{"formula": "2,2,6,6-tetramethyl-3,5-heptanedione (enol) adsorbed on α-cristobalite SiO2(101) with 4.9 single silanols per nm²", "case": "coverage 0.61 per nm², intact", "xc": "r2SCAN+rVV10", "remark": "this method missed its lab check", "binding energy to the surface (negative if bound) [eV]": -1.17}
{"formula": "H2O adsorbed on the Ru (10-15) facet", "xc": "rev-vdW-DF2", "remark": "this method missed its lab check", "ΔE_ads (negative for stable adsorption) [eV]": -0.84}
{"formula": "HfCl4 adsorbed on β-Si3N4(0001) carrying 6.0 Cl atoms and 6.0 NH groups per square nanometre", "case": "coverage 0.67 per nm², intact", "xc": "CCSD(T)-corrected RPA+rSE//r2SCAN+rVV10", "remark": "not checked against measurements", "binding energy to the surface (negative if bound) [eV]": -0.35}
{"formula": "NH3 adsorbed on AlN(0001), with NH2 on three in four of the top Al atoms and NH3 on the rest", "case": "coverage 1.00 per nm², intact", "xc": "RPA+rSE@PBEsol//r2SCAN+rVV10", "remark": "not checked against measurements; the slab has an unscreened polarization field", "binding energy to the surface (negative if bound) [eV]": -0.23}
{"formula": "c-[CH(SiI3)CHCHCHCH] adsorbed on TaSi2(10-12) with Si termination", "xc": "r2SCAN+rVV10//rev-vdW-DF2", "remark": "the same calculation in rev-vdW-DF2 missed its lab check", "ΔE_ads (negative for stable adsorption) [eV]": -1.66, "formation energy relative to HI(g), SiH4(g), CH4(g) and H2(g) [eV]": 2.83}
{"formula": "HBr adsorbed on the hydroxylated bixbyite In2O3 (111) surface (3.4 bridging OH nm⁻²)", "case": "coverage 0.56 per nm², intact", "xc": "RPBE-D3//r2SCAN+rVV10", "remark": "not checked against measurements; at best metastable, as a reacted form is lower in r2SCAN+rVV10", "binding energy to the surface (negative if bound) [eV]": -0.34}
{"formula": "SiMe3F adsorbed on hydroxylated monoclinic HfO2(-111), with 2.3 terminal OH and 2.3 bridging OH per nm²", "case": "coverage 0.76 per nm², intact", "xc": "r2SCAN+rVV10", "remark": "not checked against measurements; at best metastable, as a reacted form is lower in r2SCAN+rVV10", "binding energy to the surface (negative if bound) [eV]": -1.05}
{"formula": "CH2CNH* on Al-terminated RuAl(100)", "xc": "r2SCAN+rVV10//rev-vdW-DF2", "remark": "the same calculation in rev-vdW-DF2 missed its lab check", "ΔE_ads (negative for stable adsorption) [eV]": -2.43, "formation energy w.r.t. CH4(g) + NH3(g) + H2(g) [eV]": 2.34}